crystal  symmetry  case  method  remark  result
the gas-phase reaction [Mg(Me-amd)2]2 → 2 Mg(Me-amd)2  -  Me-amd: N,N'-dimethylacetamidinato  a collision-limit estimate on ωB97M(2)//PBE0-D3(BJ)  not checked against measurements  log10 of the upper limit to the high-pressure-limit rate constant (s⁻¹) at 200 °C 5.0; log10 of the upper limit to the high-pressure-limit rate constant (s⁻¹) at 300 °C 7.5; log10 of the upper limit to the high-pressure-limit rate constant (s⁻¹) at 400 °C 9.3
unmodified RuO2 (110) surface  -  ordered monolayer of the thiol C6H6S (R-SH → RS* + H*, R = phenyl, H* on a surface anion), 2-molecule cell, 3.4 molecules/nm²  r2SCAN+rVV10 on rev-vdW-DF2 geometries  not checked against measurements; r2SCAN+rVV10's magnetism here may be an artefact; without spin, though the layer may be magnetic  reaction energy per molecule relative to the uncoated surface and gas-phase molecules (negative = favorable) -2.44 eV
aqueous-phase scission of the silicon–germanium bond in Si(GeH3)(OH)2-GeH3 (a molecular model for SiGe) by the HF2⁻ ion  -  2 additional explicit H₂O, etchant at 1 mol L⁻¹, associative reaction path  ωB97M-V/SMD//B3LYP-D4  this method missed its lab check; ωB97M-V's barriers for Ge and SiGe are far above those from measured etch rates  ΔG‡(25 °C, largest rise from reactants or any earlier minimum) 46.6 kJ mol⁻¹; base-10 logarithm of the per-bond Eyring rate in s⁻¹ at 25 °C and an etchant concentration of 1 mol L⁻¹ 4.6; decimal logarithm of the second-order Eyring rate coefficient per bond in dm³ mol⁻¹ s⁻¹ at 25 °C and infinite dilution 4.6
step *Co(acac)3 + *O → *Co(CH3C(O)CHC(CH2)O)(acac)2 + *OH on the (0001) facet of cobalt  -  acac: acetylacetonate  harmonic transition-state theory on optB88-vdW//rev-vdW-DF2  the same calculation in rev-vdW-DF2 missed its lab check on barriers; the barrier may be far too high, as the path may not begin at the reactant's lowest pose; only an estimate, as no saddle converged  log10 of the forward reaction rate per site in s⁻¹ at unit coverages and 200 °C 3.1; log10 of the forward reaction rate per site in s⁻¹ at unit coverages and 300 °C 4.8; log10 of the forward reaction rate per site in s⁻¹ at unit coverages and 400 °C 6.1; log10 kb (s⁻¹ per site, unit coverages) at 300 °C 5.4
AlN(10-10), with one NH2 on each top Al and one H on each top N  -  reacted WF6 (split into F5H2NW (with NH2 from the slab, on N) and F (on Al)), coverage 1.08 per nm²  r2SCAN on r2SCAN+rVV10 geometries  other products may be lower  vacuum level with the adsorbate relative to that of the adsorbate-free surface 1.00 eV
a-InGaZnO4 model prepared by cooling at 3 K/ps  -  O atom (neighbours In at 2.08 Å (which has 5 O), In at 2.10 Å (4 O), In at 2.17 Å (6 O); 2.85 Å from the defect) at an O vacancy (charge 0; the missing O was bonded to 1 In, 1 Ga and 2 Zn; nearest metals Ga at 1.7 Å, Zn at 1.7 Å, In at 2.6 Å, Zn at 2.8 Å and Ga at 3.7 Å), 1 eV broadening, energies calibrated against the measured ZnO peak  r2SCAN with half a core hole  such values missed their lab check; a learned potential made the glass  photon energy at which the O K-edge absorption cross section first reaches 0.25 Mb 530.92 eV; centroid energy of the O K-edge absorption spectrum between 528 and 548 eV 538.07 eV; O K-edge XAS peak position (1st of 3 peaks) 533.1 eV; energy of the 2nd of 3 peaks in the O K-edge XANES 538.6 eV; energy of the 3rd of 3 absorption maxima at the oxygen K edge 546.3 eV
gaseous CS2  -  name: carbon disulfide  G0W0@ωB97X-D3(BJ)//ωB97X-D3(BJ)  not checked against measurements  binding energy of occupied level 5, counted from the highest, with levels of like energy grouped 23.6 eV; binding energy of occupied level 6, counted from the highest, with levels of like energy grouped 26.4 eV
a free-standing (110) film of 10 cation layers cut from rock salt (Fm-3m) GaN  -  2×2 cell, with 5 H2O taken up on each face per 50 Å² cell  r2SCAN+rVV10  not checked against measurements; sensitive to the arrangement of H; the k-mesh can miss a band edge  ionisation energy I (mean of top and bottom faces) 3.59 eV; E_vac − E_CBM averaged over both faces 1.69 eV; calculated energy gap (counting any surface states) 1.90 eV
ordered Ga0.5Al0.5Sb  P-4m2  Ir substitutional on Al, ordered phase of the alloy  r2SCAN+rVV10  the spin is unsure; a lower state may be missing  no. of unpaired electrons for defect charge +1 1; μ_Ir in the PAW sphere at defect charge state q = +1 0.35 μ_B
amorphous Ga-Zn oxide (Ga:Zn = 1:2)  -  O atom (bonded to 2 Ga and 1 Zn; 2.86 Å from the defect) at an O vacancy holding one H (charge -1; as H on metal; the missing O was bonded to 1 Ga and 2 Zn; nearest metals Zn at 1.3 Å, Zn at 2.0 Å, Ga at 2.7 Å, Ga at 3.2 Å and Ga at 3.4 Å)  r2SCAN  not checked against measurements; a learned potential made the glass; metals trap two of the electrons, and in HSE06 such forms are almost never as stable as charge +1; without the cell's charged background, about 0.2 eV higher per unit of positive charge; with the core hole its sign may differ  O 1s XPS binding energy shift (initial-state approximation) referenced to the mean of all O sites in the defect-free film 0.29 eV; initial-state oxygen 1s core-electron binding energy minus that of the same atom without the defect -0.01 eV
bare m-HfO2(-111) surface  -  top Hf atom (originally bonded to 6 O) carrying 2 Me2amd (the surface has 2 H on its O atoms; Me2amd = N,N'-dimethylacetamidinate), cell area 1.31 nm²  r2SCAN+rVV10  a state may be metastable  outward movement of the Hf atom 0.06 Å; residual coordination number of the Hf atom to the surface 5
α-cristobalite SiO2(101) slab terminated by 4.9 single Si–OH groups per nm² of surface  -  etch step (*CH2)SiF(CH3)2 + HCl(g) → *CH3 + SiClF(CH3)2(g) (HCl breaking the last Si-C back bond), in-plane cell area of 1.63 nm²  transition-state theory on r2SCAN+rVV10  this method missed its lab check on barriers  log10 of the rate of passage through the TS in s⁻¹ per free site from the gas-phase reactant at 1 Torr and 25 °C -20.3; log10 of the rate of passage through the TS in s⁻¹ per free site from the gas-phase reactant at 1 Torr and 250 °C -10.6; log10 of the rate of passage through the TS in s⁻¹ per free site from the gas-phase reactant at 1 Torr and 600 °C -5.3; base-10 logarithm of the first-order rate constant in s⁻¹ for reaction of the adsorbed reactant at 25 °C -16.6; base-10 logarithm of the first-order rate constant in s⁻¹ for reaction of the adsorbed reactant at 250 °C -4.3; base-10 logarithm of the first-order rate constant in s⁻¹ for reaction of the adsorbed reactant at 600 °C 2.3
Si-doped wurtzite Zn0.67Mg0.33O with Si on 4.17% of cation sites and charge-compensating vacancies on 4.17% of cation sites  -  zero pressure, single Zn28Mg16Si2O48 SQS realization, lowest switching path found with all atoms free to move independently, 48 f.u.  r2SCAN  not checked against measurements  energy barrier to polarisation reversal, ΔEb 19.4 meV per formula unit
ordered Mg0.5Zn0.5Se  P-4m2  Na substitutional on Mg, ordered phase of the alloy  r2SCAN+rVV10  -  no. of unpaired electrons for defect charge +1 0.0; no. of unpaired electrons for defect charge 0 1; no. of unpaired electrons for defect charge -1 0.0
pristine Ir(111) slab  -  band of the symmetric C-H stretch of CH2 bonded to C and Ir (one mode per cell) at the reacting site after the step Pt(MeCp)Me3 → C9H15Pt* + H* (Pt(MeCp)Me3 dissociates at a C-H bond of the ring's methyl), simulation cell of 1.0 nm²  PBEsol  such values missed their lab check in r2SCAN+rVV10; the product may have lower forms  harmonic frequency 2991 1/cm
diamond-cubic Ge  Fd-3m  Sb on Ge's site next to a vacancy of Ge, at the measured lattice, charge 0, spin 1/2, about Cs symmetry, nucleus: Ge with 3 Ge at 2.47 to 2.57 Å, 3.64 Å from the atom with the most spin, mean of 2 alike  r2SCAN on HSE06 geometries  -  site spin magnetisation (Voronoi-cell integration) 0.011 electrons
reaction of H2O2 with NbO(OH)2–ONbO(OH)2 (model compound for Nb2O5) in water that cleaves the Nb–O linkage but not the reagent's O–O bond  -  1 M etchant, 3 more waters treated explicitly, bond from the metal to the incoming group forms first  LC-ωPBE-D3(BJ)/SMD//B3LYP-D4  this method missed its lab check; includes the metal's uptake of water; the metal may hold too few waters; forms with a further bridge, which can be much lower, were left out  ΔG(separated reactants → Int3, 25 °C) with the bond unbroken and a new metal-bound group other than H₂O -49.0 kJ mol⁻¹
Ag4/Rh(111)  -  lowest-energy structure found, unreacted with the surface  r2SCAN+rVV10  this method missed its lab check; the slab's magnetism may be an artefact  binding energy per atom relative to isolated adatoms (positive = bound) 0.21 eV; single-atom removal energy, referenced to an isolated adatom on the surface 0.32 eV; formation energy per atom relative to the bulk metal 0.09 eV; average binding energy per atom of the supported cluster, free-atom reference (positive = bound) 3.08 eV; fragmentation energy, N → 2 + 2 atoms, both fragments adsorbed 0.50 eV
HCOOH* → HCOO* + H* on Ru(0001) precovered with 0.6 cymene nm⁻²  -  1.59 nm² cell, cymene: p-cymene  RPBE//rev-vdW-DF2  not checked against measurements  ΔEr (each adsorbed species calculated separately) -0.86 eV
amorphous In-Ga-Zn-O (In:Ga:Zn = 1:1:2)  -  O atom (bonded to 1 Ga and 2 Zn at 1.82 to 1.89 Å) (the lower in coupling of 2 such), no defects, quench #7  LAK on r2SCAN geometries  such values missed their lab check; a learned potential made the glass  ¹⁷O NMR quadrupolar coupling parameter C_Q 3.52 MHz
shorted parallel-plate capacitor made of (0001)-oriented WZ Al0.67Sc0.33N and (111)-oriented, titanium-terminated TiN electrodes  -  8 cation planes thick, ordered alloy with zigzag chains of the rarer cation, rock-salt TiN strained to fit the film, abrupt single-domain model, polarized from bottom to top, with one added H atom in the layer of cation plane 3 from the bottom, one per 55 Å², neutral cell  RPBE on r2SCAN+rVV10 geometries  not checked against measurements; the electrode is strained by up to 5.6%  uncorrected formation energy of the extra H referenced to H2 at 0 K 1.65 eV
Al(C2H5)3 on Al3Ti(110) with Al termination and an Cl precoverage of 10.0 per nm²  -  A = 1.4 nm²  rev-vdW-DF2  this method missed its lab check on clean surfaces; the surface itself rearranges; the layer has a lower arrangement that the search missed; may include a further rebuilding of the surface  adsorption energy E_ads (negative = bound) -0.79 eV
β-Si3N4(0001) with 6.0 NH2 and 6.0 NH per nm²  -  etch step (*N)2(*NH)Si(NH2) + HCl(g) + H2O(g) → (*N)2(*NH)SiCl + H2O(g) + NH3(g) (HCl replacing NH2, with H2O as the proton's relay), 1.50 nm² cell  rev-vdW-DF2//r2SCAN+rVV10  r2SCAN+rVV10 missed its lab check on barriers; a higher saddle may lie on the way; the saddle covers only a later part of the step; the saddle covers only part of the step  reverse activation barrier relative to the adsorbed products 1.44 eV
W (tungsten)  Im-3m  ordered substitutional alloy with Sn occupying 1/16 of the W sites, W15Sn cell in Pm-3m, no net charge, uniaxial-stress tension in [100], other stress components zero  r2SCAN  -  true axial stress σt under 1% tensile strain 3.62 GPa; true axial stress σt under 2.5% tensile strain 8.56 GPa; true axial stress σt under 5% tensile strain 15.4 GPa; true axial stress σt under 7.5% tensile strain 20.4 GPa; true axial stress σt under 10% tensile strain 23.1 GPa; true axial stress σt under 12.5% tensile strain 24.2 GPa